Calculated properties

Calculations on GaAl2B2N5 [Imm2] (at 2 GPa) with DFT (r2SCAN) (remark: without LO-TO splitting) yield an ω_max(Γ) of 1006 cm^-1.